Simulation summary

Calculations on tetragonal RhCuAl2 (space group P4/mmm) with DFT-LDA yield an electronic density of states near the Fermi level (within about 0.2 eV) of 0.282 states/eV per atom, an avg. Fermi velocity vF of 7.553 10⁵ m/s, a polycrystalline shear modulus in the Voigt-Reuss-Hill approximation of 74.76 GPa, an E_VRH of 196.5 GPa, a C11 of 241.4 GPa and a C12 of 139.6 GPa. In experiments on Fe (Im-3m), the Poisson's ratio is 0.286 (300 K). In experiments on Fe (bcc, Im-3m), the shear modulus is 81.6 GPa. In experiments on Fe (α, Im-3m), the Young's modulus is 210 GPa (293 K). Calculations on Fe (space group Fm-3m) with PET-OMAD-S (machine-learned potential) yield a polycrystalline shear modulus in the Voigt-Reuss-Hill approximation of 197.7 GPa, an E_VRH of 486.3 GPa, a C11 of 493.4 GPa, a C12 of 203.8 GPa, a C44 of 243.5 GPa and a polycrystalline Poisson's ratio ν (Hill average) of 0.230.